Within r2SCAN ΔSCF on r2SCAN+rVV10 geometries, a C atom (in C7H11Ru; bonded to 2 H, C and Ru; one of 2 alike) of the adsorbed product of the step O-H* + Ru(EtCp)(dmpd) → O-Ru(dmpd)* + EtCpH (dmpd = 2,4-dimethylpentadienyl) on silanol-terminated SiO₂ (α-cristobalite, (101) face) with 4.9 single ≡Si–OH sites per nm² (0.61 nm⁻² coverage) (remark: its lab check passed, but had no case like this; the product may have lower forms) is found to have a core-level C 1s binding energy (from the vacuum level of the adsorbate-free surface, calibrated to one measured line) of 289.68 eV.
A Si dangling bond (backed by three Si, a centre of the Pb family) near the interface of SiO2 on Si(110) (0.7 Å into the Si from interface 2, total charge 0, reaction: Si• + H2O → Si-OH + H) was studied in HISS (remark: one path at one site in one model; the bonds that change differ from those named; the released atom ends up bonded, not free; the products have a lower arrangement; not checked against measurements), where its energy of the final state relative to the neutral dangling bond alone and H2O in the gas equals 0.75 eV.
Within PBE0-D3(BJ)//ωB97X-D3(BJ), the gas-phase dissociative electron attachment e⁻ + SiHCl2I → SiHCl2⁻ + I (remark: not checked against measurements) is found to have a thermochemical threshold energy at 0 K of 0.89 eV.
the aqueous cleavage of the Zn-O bond of Zn(OH)(H2O)2-OIn(OH)2(H2O) (a cluster model of an oxide of In, Ga, Zn or Sn, such as IGZO or ITO) by H2O2 (keeping its O-O bond) (3 additional explicit H₂O, etchant at 1 mol L⁻¹, path starting with binding of the new group at the metal center) was studied in PBE0-D3(BJ)/SMD//B3LYP-D4 (remark: this method missed its lab check; the metal has fewer neighbors than in many solids, so may react far more easily than its film; the metal may hold too few waters; ωB97M-V's barriers on metals are below measured ones; forms with a further bridge, which can be much lower, were left out), where its Gibbs energy barrier at 25 °C (largest rise from the reactants or any minimum reached first) equals 36.5 kJ/mol and its log10 of the Eyring rate per bond in s⁻¹ (25 °C, 1 mol/L of etchant) equals 6.4.
Within rev-vdW-DF2, solid Si2H6O (SMILES [SiH3]O[SiH3]) (molecular solid, space group P212121, 4 formula units in the primitive cell) (remark: this method missed its lab check on differences between like compounds; melting and decomposition are ignored; this functional's sublimation energies depend on the pseudopotentials) is found to have a log10 of the vapor pressure in Pa (-150 °C) of -3.6, a log10 of the vapor pressure in Pa (-100 °C) of 1.7, a log10 of the vapor pressure in Pa (-50 °C) of 4.5, a log10 of the vapor pressure in Pa (25 °C) of 7.0 and a sublimation temperature at a vapor pressure of 1 Torr of 179 K.
A C atom (in C6H18N3Sn; bonded to 3 H and N; one of 6 alike) of reacted Sn(NMe2)4 (split into C6H18N3Sn (on Ru) and C2H6N (on Ru)) on bare Ru(0001) (coverage 0.99 per nm²) was studied in r2SCAN on r2SCAN+rVV10 geometries (remark: other products may be lower), where its Bader charge of C (ground state) equals 0.30 e, its Bader charge of C (with the core hole, counting its charge) equals -0.80 e, its adsorbate's gain of Bader electrons with the core hole (which overstates the charge transfer) equals 0.60 and its range of the initial-state C 1s shifts over the like atoms (highest less lowest) equals 0.41 eV.
Within PBEsol, a perovskite cell of 8 CaTiO₃ units with 5 of its titanium atoms replaced by hafnium (stress-free P1 structure, one SQS configuration, axes of the pseudocubic cell with a ≤ b ≤ c) (remark: the same calculation in PBEsol on the r2SCAN+rVV10 structure missed its lab check) is found to have an optical permittivity along a of 4.98, an optical permittivity along b of 4.85 and an optical permittivity along c of 4.88.
Within DD-r2SCAN, Y on the Si site in zinc blende SiGe (ordered alloy, total magnetic moment 0 μB for q = +1 and 1 μB for q = 0) is found to have a transition level above valence band (+1/0) of 0.11 eV and a transition level below conduction band (+1/0) of 0.98 eV.
Within rev-vdW-DF2//r2SCAN+rVV10, the reaction HfCp(NMe2)3 → Hf(C5H5)(NMe2)2* + NMe2* (HfCp(NMe2)3 = (cyclopentadienyl)tris(dimethylamido)hafnium) at a full inhibitor layer of methanesulfonic acid (bound by MeSO3H → CH3SO3* + ½ H2; 5.4 per nm²) on Cu(111) (clean surface) (A = 1.48 nm² per cell) (remark: not checked against measurements; a surface atom is drawn up, over an unknown barrier; includes a rearrangement of the surface; the inhibitors move aside, over an unknown barrier; the reference layer relaxed to a lower form) is found to have a reaction energy (from the separated reactants to the adsorbed products) of 0.31 eV.
Within r2SCAN+rVV10, a full inhibitor layer of phenol (bound by phenol → C6H5O* + ½ H2) on bare W(110) (1.48 nm² cell, 2.7 molecules per nm²) is found to have a work function of 3.66 eV.
Within ωB97M-V//ωB97X-D3(BJ), the gas-phase dissociation InBr3(NCMe)⁺ → InBr3⁺ + MeCN (NCMe: acetonitrile) (remark: not checked against measurements) is found to have a dissociation energy at 0 K of 1.90 eV.
Within r2SCAN+rVV10, 3-hexyne adsorbed on OH- and NH-terminated β-Si₃N₄(0001) (6.0 OH/nm², 6.0 NH/nm²) (A = 1.50 nm² per cell) (remark: not checked against measurements; the slab has a lower form) is found to have a molecular adsorption energy (negative if bound) of -0.65 eV.